First-principles data

| Crystal | Case | Theory | Remark | Adsorption energy (negative if bound) [eV] |
|---|---|---|---|---|
| AsH2(tBu) adsorbed on α-cristobalite SiO2(101) with 4.9 single silanols per nm² | coverage 0.61 per nm², intact | rev-vdW-DF2//r²SCAN+rVV10 | the same calculation in r2SCAN+rVV10 missed its lab check | -0.48 |